DFT results

Within r2SCAN meta-GGA, the Pa-Zr-Co compound PaZrCo (#70) is found to have a calculated density of 11.12 g/cm^3, an E_compound − E_competing phases of 47 meV/atom, a cohesive energy of the solid of 5.78 eV atom⁻¹ and an electronic DOS g(EF) of 1.24 per eV per atom.
K₂Mo₂O₇ (potassium molybdenum oxide) (#2) was studied in r²SCAN+rVV10, where its calculated density equals 3.74 g/cm^3, its E_compound − E_competing phases equals -26 meV/atom and its cohesive energy of the solid equals 5.33 eV atom⁻¹.
MgPt4Ag (Cmmm) was studied in r2SCAN meta-GGA, where its calculated density equals 16.21 g/cm^3, its E_compound − E_competing phases equals 115 meV/atom, its cohesive energy of the solid equals 4.88 eV atom⁻¹ and its electronic DOS g(EF) equals 0.63 per eV per atom.
Cu₂SnSe₂S (#36) was studied in r²SCAN+rVV10, where its calculated density equals 5.52 g/cm^3, its E_compound − E_competing phases equals 43 meV/atom and its cohesive energy of the solid equals 3.71 eV atom⁻¹.
Fe2Co2Al (R-3m) was studied in r2SCAN meta-GGA, where its calculated density equals 7.43 g/cm^3, its E_compound − E_competing phases equals 17 meV/atom, its cohesive energy of the solid equals 4.78 eV atom⁻¹ and its electronic DOS g(EF) equals 0.36 per eV per atom.
Within r2SCAN meta-GGA, Ca₃TaN₃ (calcium tantalum nitride) (#63) is found to have a calculated density of 4.77 g/cm^3, an E_compound − E_competing phases of 17 meV/atom and a cohesive energy of the solid of 5.33 eV atom⁻¹.
CsLaMnSe3 (Cmcm) was studied in r2SCAN meta-GGA, where its calculated density equals 4.58 g/cm^3, its E_compound − E_competing phases equals 5 meV/atom and its cohesive energy of the solid equals 4.30 eV atom⁻¹.
InSI (Pmmn) was studied in r²SCAN+rVV10, where its calculated density equals 4.93 g/cm^3, its E_compound − E_competing phases equals 11 meV/atom and its cohesive energy of the solid equals 3.08 eV atom⁻¹. In experiments on InSI (tetragonal), the density is 4.11 g/cm³ (experimental density, not X-ray).